First-principles data

1. SiO2 on polar 4H-SiC surfaces, C atom (bonded to 3 C at 1.52 to 1.56 Å; 0.5 Å from the defect's centre; 5.7 Å into the 4H-SiC from the interface at the Si face (0001) of 4H-SiC) at a Si vacancy (charge +1; spin moment 1 μB; 5.8 Å into the 4H-SiC from the interface at the Si face (0001) of 4H-SiC) in a stack: r2SCAN ΔSCF on HSE06 geometries (remark: atoms' shifts narrowly missed their lab check; one small model of the interface; the mean of any spin-split line; atoms move off their sites) change in the same atom's C 1s binding energy on introducing the defect 2.38 eV
2. bare θ-TaN(0001), ending in Ta, C atom (in C2H6Si; bonded to 3 H and Si) of reacted SiMe3Cl (split into C2H6Si (on Ta), CH3 (on Ta) and Cl (on Ta)), coverage 1.12 per nm²: r2SCAN ΔSCF on r2SCAN+rVV10 geometries (remark: not checked against measurements; the surface is metastable, as it has a lower form; other products may be lower) vacuum-referenced C 1s binding-energy shift (work function of the adsorbate-free surface added) vs. C bonded to 3 H and Si in gas-phase trimethylsilyl chloride -0.94 eV, initial-state part of the C 1s shift (relative to C bonded to 3 H and Si in gaseous SiMe3Cl, after adding the adsorbate-free surface's work function) 1.36 eV, final-state (screening) part of the C 1s shift (relative to C bonded to 3 H and Si in gaseous SiMe3Cl, after adding the adsorbate-free surface's work function) -2.30 eV
3. bare Mo(110) slab, C atom (bonded to H, O and 2 C; one of 4 alike) of intact adsorbed Hf(OiPr)4, adsorbed at a surface density of 0.65 × 10¹⁴ per cm²: r2SCAN ΔSCF on r2SCAN+rVV10 geometries (remark: not checked against measurements) core-level C 1s binding-energy shift (relative to C bonded to H, O and 2 C in gaseous Hf(OiPr)4, after adding the adsorbate-free surface's work function) -0.75 eV, initial-state part of the C 1s shift (relative to C bonded to H, O and 2 C in gaseous Hf(OiPr)4, after adding the adsorbate-free surface's work function) 1.49 eV, final-state (screening) part of the C 1s shift (relative to C bonded to H, O and 2 C in gaseous Hf(OiPr)4, after adding the adsorbate-free surface's work function) -2.24 eV
4. hydrogen-passivated Ge(100)-2×1 surface with a single H on every dimer atom, C atom (in C9H17N2Zr; bonded to 3 H and N; one of 4 alike) of the adsorbed product of the step Ge-H* + ZrCp(NMe2)3 → Ge-Zr(C5H5)(NMe2)2* + HNMe2, adsorbed at a surface density of 0.78 × 10¹⁴ per cm²: HSE06 ΔSCF on r2SCAN+rVV10 geometries (remark: not checked against measurements; the product may have lower forms) C 1s core-level shift relative to C bonded to 3 H and N in gas-phase ZrCp(NMe2)3 -0.31 eV
5. bare Pd(111) slab, C atom (bonded to H, N and C, and to Pd of the surface; one of 2 alike) of intact adsorbed pyridine, adsorbed at a surface density of 0.95 × 10¹⁴ per cm²: PBEsol ΔSCF on r2SCAN+rVV10 geometries (remark: not checked against measurements) core-level C 1s binding-energy shift (relative to C bonded to H, N and C in gaseous pyridine, after adding the adsorbate-free surface's work function) -1.13 eV
6. clean β-Si3N4(0001) surface, C atom (bonded to O and Co, and to N of the surface; one of 2 alike) of intact adsorbed CoCp(CO)2, adsorbed at a surface density of 0.67 × 10¹⁴ per cm²: r2SCAN ΔSCF on r2SCAN+rVV10 geometries (remark: not checked against measurements; the surface is metastable, as it has a lower form; less sure, as electrons probably drifted into a level that the hole pulls down) core-level C 1s binding-energy shift (relative to C bonded to O and Co in gaseous CoCp(CO)2) -0.10 eV, final-state (screening) part of the C 1s shift (relative to C bonded to O and Co in gaseous CoCp(CO)2) -1.77 eV
7. bare Si0.5Ge0.5(100) slab with surface dimers buckled in a p(2 × 2) pattern, C atom (bonded to 3 H and C; one of 2 alike) of intact adsorbed ZnEt2, adsorbed at a surface density of 0.82 × 10¹⁴ per cm²: HSE06 ΔSCF on r2SCAN+rVV10 geometries (remark: not checked against measurements; one random arrangement of the alloy; at best metastable, as a reacted form is lower) core-level C 1s binding-energy shift relative to C bonded to 3 H and C in gaseous ZnEt2 -1.43 eV
8. hydroxylated (-111) facet of m-HfO2 bearing 2.3 terminal and 2.3 bridging OH groups plus 2.3 adsorbed H2O per nm², C atom (bonded to H and 2 C; one of 5 alike) of intact adsorbed aniline, adsorbed at a surface density of 0.76 × 10¹⁴ per cm²: HSE06 ΔSCF on r2SCAN+rVV10 geometries (remark: not checked against measurements) C 1s core-level shift (CLS) vs. C bonded to H and 2 C in gas-phase aniline, averaged over 5 such atoms -0.05 eV
9. amorphous SiO2 with 4.1 OH per nm², C atom (in C3H9HfNO; bonded to 3 H and N) of the adsorbed product of the step (O)2Hf(NEtMe)2* + H2O → (O)2Hf(NEtMe)(OH)* + HNEtMe (earlier: Hf(NEtMe)4 binds at O-H and loses NEtMe as HNEtMe, then the grafted group loses NEtMe as HNEtMe to another O-H), coverage 0.69 per nm²: HSE06 ΔSCF on r2SCAN+rVV10 geometries (remark: not checked against measurements; one small patch, and a learned potential made the glass; the surface is metastable, as it has a lower form; the product may have lower forms) core-level C 1s binding-energy shift relative to C bonded to 3 H and N in gaseous Hf(NEtMe)4, a mean over 4 such atoms 0.16 eV
10. OH-covered β-Ga2O3(010) (terminal hydroxyl density 5.8 nm⁻², bridging hydroxyl density 5.8 nm⁻²), C atom (in C6H18N3Ti; bonded to 3 H and N; one of 6 alike) of the adsorbed product of the step O-H* + Ti(NMe2)4 → O-Ti(NMe2)3* + HNMe2, adsorbed at a surface density of 0.73 × 10¹⁴ per cm²: r2SCAN ΔSCF on r2SCAN+rVV10 geometries (remark: not checked against measurements; the product may have lower forms) shift of the C 1s binding energy relative to C bonded to 3 H and N in gaseous Ti(NMe2)4, mean over 8 alike atoms -0.31 eV, initial-state part of the C 1s shift (relative to C bonded to 3 H and N in gaseous Ti(NMe2)4, a mean over 8 such atoms) 0.55 eV, final-state (screening) part of the C 1s shift (relative to C bonded to 3 H and N in gaseous Ti(NMe2)4, a mean over 8 such atoms) -0.86 eV
11. hydroxylated monoclinic ZrO2(-111), with 4.5 bridging OH per nm², C atom (bonded to H, O and 2 C) of intact adsorbed AlMe2(OiPr), coverage 0.75 per nm²: HSE06 ΔSCF on r2SCAN+rVV10 geometries (remark: not checked against measurements; a bond of the surface opens) C 1s CLS (zero at C attached to H, O and 2 C in gas-phase Me2AlOiPr) -0.90 eV
12. TiO2(101) (anatase, clean surface), C atom (in C9H21O3Ti; bonded to 3 H and C; one of 6 alike) of the adsorbed product of the step Ti(OiPr)4 → Ti(OiPr)3* + OiPr*, adsorbed at a surface density of 0.86 × 10¹⁴ per cm²: HSE06 ΔSCF on r2SCAN+rVV10 geometries (remark: not checked against measurements; the product may have lower forms) core-level C 1s binding-energy shift (relative to C bonded to 3 H and C in gaseous Ti(OiPr)4) 0.18 eV
13. AlN(10-10) (clean surface), C atom (in C2H6N; bonded to 3 H and N; C-N 1.46 Å) of the adsorbed product of the step Ti(NMe2)4 → Ti(NMe2)3* + NMe2*, adsorbed at a surface density of 1.08 × 10¹⁴ per cm²: PBEsol ΔSCF on r2SCAN+rVV10 geometries (remark: not checked against measurements; the product may have lower forms) shift of the C 1s binding energy relative to C bonded to 3 H and N in gaseous Ti(NMe2)4, mean over 8 alike atoms -0.86 eV
14. HfZrO4 [Pc], C on O's site next to Ta on Hf's site, polar orthorhombic phase, Hf and Zr in alternate (001) planes, charge -3, on the O site with 2 Hf at 2.13 to 2.25 Å and 2 Zr at 2.13 to 2.26 Å, atom: C with 1 Ta at 1.98 Å, 2 Zr at 2.14 to 2.17 Å and 1 Hf at 2.20 Å, part of the defect: HSE06 ΔSCF on r2SCAN geometries (remark: such values missed their lab check) C 1s core-level binding energy shift relative to substitutional C on the O site in charge state -2 0.34 eV
15. pristine (010) facet of Pnma NiSi (smallest lattice constant b), C atom (bonded to H and 2 C, and to Ni of the surface; one of 2 alike) of intact adsorbed aniline, adsorbed at a surface density of 0.89 × 10¹⁴ per cm²: RPBE ΔSCF on r2SCAN+rVV10 geometries (remark: not checked against measurements; the thin slab distorts; the surface is metastable, as it has a lower form) core-level C 1s binding-energy shift (relative to C bonded to H and 2 C in gaseous aniline, a mean over 2 such atoms, after adding the adsorbate-free surface's work function) -0.82 eV
16. bare C54-TiSi2(001), C atom (bonded to N and 3 C; C-N 1.44 Å, C-C 1.54 Å) of intact adsorbed W(NtBu)2(NMe2)2, coverage 0.64 per nm²: r2SCAN ΔSCF on r2SCAN+rVV10 geometries (remark: not checked against measurements; the thin slab distorts; the surface is metastable, as it has a lower form; partly dissociated, with a bond stretched by over 18%; a bond of the surface opens) core-level C 1s binding-energy shift (relative to C bonded to N and 3 C in gaseous W(NtBu)2(NMe2)2, after adding the adsorbate-free surface's work function) -1.03 eV, initial-state part of the C 1s shift (relative to C bonded to N and 3 C in gaseous W(NtBu)2(NMe2)2, after adding the adsorbate-free surface's work function) 0.60 eV, final-state (screening) part of the C 1s shift (relative to C bonded to N and 3 C in gaseous W(NtBu)2(NMe2)2, after adding the adsorbate-free surface's work function) -1.63 eV